First-principles data

Crystal, Symmetry, Functional, CBM effective mass [mₑ]
1T-SnS2, -, r²SCAN+rVV10, 0.46
La1 O6 Pb1 Sb1, P312, DFT (r2SCAN), 0.53
half-Heusler ScPtSb, -, DFT (r2SCAN), 1.07
ordered Mg0.75Zn0.25O, Pm-3m, DFT (r2SCAN), 0.31
O4 Tl3 V1, Imm2, r²SCAN+rVV10, 0.86
As3 Ca3 Fe1, Pnma, DFT (r2SCAN), 2.41
LiMg3SiAs, Pmm2, DFT (r2SCAN), 0.29
Br3 Ca2 In1 S2, C2/m, r²SCAN+rVV10, 0.46